{"formula": "near-interface Si dangling bond (three N neighbours) with an extra S, Si3N4 on polar-face GaN", "case": "1.0 Å into the amorphous Si3N4 from interface 2, the N face, (000-1), of GaN against Si3N4", "xc": "r²SCAN", "remark": "one site in one model; a lower structure may be missing; the passivant also bonds to other atoms; its rebonding leaves an atom further out short of a bond; involves a charge at which the stack's own anions bond to each other; the same calculation in HSE06 missed its lab check", "transition level above valence band of GaN (+1/-1) [eV]": 1.43}